Simulation summary

Formula  Symmetry  Theory  Result
AsLiSr  Pnma  r2SCAN+rVV10  ΔH_f -1.22 eV/atom
Gd2O12W3(100) surface  Pbcn  DFT (r2SCAN)  adsorption energy of H2O at a cation site -1.01 eV; adsorption energy of CO at a cation site -0.41 eV; adsorption energy difference (CO minus H2O) at a metal or metalloid cation site 0.59 eV